DFT results

DFT-HSE06 run on Ge3Si7 (R3m), +1.5% biaxial strain in the (0001) plane finished: theoretical band gap = 0.99 eV [measured: Si0.70Ge0.30 (alloy, amorphous): optical gap = 1.5 eV (film, hydrogenated (a-Si1-xGex:H))]
DFT-r2SCAN run on Pb₃MgS₄ (R-3m) finished: formation energy = -0.89 eV per atom
DFT-HSE06 run on Y₂CoPtC (P4/mmm) finished: formation energy = -0.62 eV per atom
non-SCC DFTB (tight binding) run on α-cristobalite SiO₂ (P4₁2₁2), under biaxial strain of +2% in the (110) plane, other dimensions fixed finished: energy relative to the unstrained cell = 1.495 meV/atom, mean in-plane stress, positive in tension = 0.880 GPa
DFT-r2SCAN run on Rb₂AuBi (Cmcm) finished: volume = 39.8 Å³ per atom
DFT-r2SCAN run on Rh₂CoAl₃ (P-3m1) finished: volume = 12.6 Å³ per atom
DFT-r2SCAN run on In₇N₃As₃Sb (Imm2), [001] axis strained by -2.4%, remaining dimensions unchanged (remark: without LO-TO splitting) finished: highest zone-center phonon frequency = 506 cm⁻¹
PET-OMAD-S+D3(BJ) (machine-learned potential) run on ZrSSe (P21/m), +1.5% biaxial strain in the (100) plane, other dimensions held (remark: without LO-TO splitting) finished: highest zone-center phonon frequency = 316 cm⁻¹
r2SCAN+rVV10 run on ScInSb₂S₆ (R3m) finished: lattice constant a = 3.820 Å, lattice constant c = 55.00 Å, density = 4.270 g/cm³, mean distance to the nearest neighbour = 2.622 Å, shortest distance from Sc to its first shell of neighbours = 2.491 Å, longest distance from Sc to its first shell of neighbours = 2.770 Å
DFT-PBEsol run on Rb2NaScCl6 (Fm-3m) (remark: doubtful: two programs disagree under PBEsol) finished: median energy of the optical transitions = 9.143 eV
DFT-r2SCAN run on Ba₂TlNbO₆ (I4/m) finished: formation energy = -2.61 eV per atom
MACE-MPA-0+D3(BJ) (machine-learned potential) run on Ca₃BBiO₃ (P6₃/mmc) (remark: without LO-TO splitting) finished: highest zone-center phonon frequency = 1224 cm⁻¹
DFT (LDA) run on GaAlSb₂ (P2/m) (remark: doubtful: it includes the strain energy of another functional's geometry) finished: formation energy = -0.01 eV per atom
r2SCAN+SOC run on Pb₂HgSSe₂ (P3m1), at the lattice parameters of Cd₂HgSSe₂ (remark: doubtful: a control may not isolate what it is meant to, or may not be quite as described) finished: theoretical smallest direct gap = 0.367 eV
DFT-PBEsol run on Zr₆CdGa (Pm-3) finished: theoretical band gap = 0.00 eV
DFT-PBEsol run on KCuCl₂ (R-3m) (remark: without LO-TO splitting) finished: highest zone-center phonon frequency = 423 cm⁻¹